Simulation summary

Calculations on tetragonal Ca3ZnO4 (calcium zinc oxide) (P4/mmm, No. 123) with r²SCAN yield a bulk elastic modulus of 123 GPa.
With r²SCAN, we obtain for orthorhombic Zr-Mn-Fe compound ZrMnFe (Amm2, No. 38) a bulk elastic modulus of 107 GPa.
With r²SCAN, we obtain for hexagonal Y-Pd-Al compound YPd2Al3 (P6/mmm, No. 191) a bulk elastic modulus of 124 GPa.
Calculations on monoclinic V2Ba2Te2O11 (P21/m, No. 11) with r2SCAN+U yield a bulk elastic modulus of 46 GPa.